Computed values

With PBEsol, we obtain for neutral magnesium on the aluminum site in Mg2Ir5AlB2 in P4/mbm, No. 127 (40 atoms per supercell, pure elements as reference) an E_form of 1.70 eV.

With WC, we obtain for a substitutional mercury impurity at the boron site in BaB2VO6 in R-3, No. 148 (substitution level 1/8) (remark: doubtful: it includes the strain energy of another functional's geometry) a substitution energy of 6.14 eV.

With PBEsol, we obtain for a neutral copper monovacancy in CuZr2Sb3 in P-4m2, No. 115 (simulation box of 24 atoms) a mean outward NN displacement Δr around the defect of 0.019 Å and a largest atomic shift in the host crystal of 0.040 Å.

Calculations on ordered In0.25Al0.75P0.5As0.5 in Cm, No. 8 with GFN1-xTB (tight binding) yield a V/N of 22.6 Å^3/atom.

With r2SCAN, we obtain for a substitutional tin impurity at the aluminum site (site 1 of 3) in FeAl6 in Cmcm, No. 63 (substitution level 1/24) a near-Fermi-level density of states (DOS, window half-width ≈ 0.4 eV) of 0.318 states/eV per atom.

Calculations on a substitutional cadmium impurity at the gold site in CaPdAu in C2/m, No. 12 (substitution level 1/12) with HSE06 yield a substitution energy of 0.35 eV.

With PBEsol, we obtain for the MnAgZn(1 1 0) surface in P4/nmm, No. 129 (7.9-Å-thick slab) a near-Fermi-level density of states (DOS, window half-width ≈ 0.2 eV) of 0.777 states/eV per atom.

Calculations on the YNi2Al2(1 0 0) surface in I4/mmm, No. 139 (8.1-Å-thick slab) with LDA yield an E_vac − EF of 4.19 eV.

With SCAN+rVV10, we obtain for Ag3CuF8 in R-3m, No. 166 a largest atomic spin magnetic moment of 1.090 μB.

With HSE06, we obtain for K3LaBr6 in R-3 a lattice parameter along the a axis of 8.342 Å, a length of lattice vector c of 20.79 Å, a theoretical density of 2.924 g/cm³, an average nearest-neighbor distance of 3.055 Å and a shortest nearest-neighbor distance of 2.947 Å.

With HSE06, we obtain for Zn substituting for B (site 1 of 2) in Fe2B2O5 in P-1 (1 in 8) a total spin moment ms of the cell of 33 μB and a largest atomic spin magnetic moment of 3.958 μB.

Calculations on the CaScCuSe3(0 1 0) surface in P21/m, No. 11 (7.7-Å-thick slab) with HSE06 yield an average nearest-neighbor distance of 2.533 Å, a film thickness t from the outermost nuclear positions of 7.375 Å and a shortest nearest-neighbor distance of 2.362 Å.

Calculations on a neutral Te vacancy (site 5 of 5) in Ge3Sb2SeTe5 in Cm (33-atom cell, from the pure elements) with HSE06 (remark: doubtful: it includes the strain energy of another functional's geometry) yield an E_form of 2.03 eV.

With PBEsol, we obtain for the LaPd4In2(1 0 1) surface in I4/mmm, No. 139 (13.1-Å-thick slab) an E_vac − EF of 4.50 eV.

Calculations on Cs2KMoF6 in Fm-3m, No. 225 with r2SCAN+rVV10 yield a theoretical max. energy gap near EF of 3.034 eV and a theoretical ε(lowest unoccupied) − ε(highest occupied) of 3.034 eV.

Calculations on the (11-20) surface of Mg3Hf2 in R-3m (11.1 Å film) with r2SCAN yield an average nearest-neighbor distance of 3.061 Å, a film thickness t from the outermost nuclear positions of 9.555 Å and a shortest nearest-neighbor distance of 2.918 Å.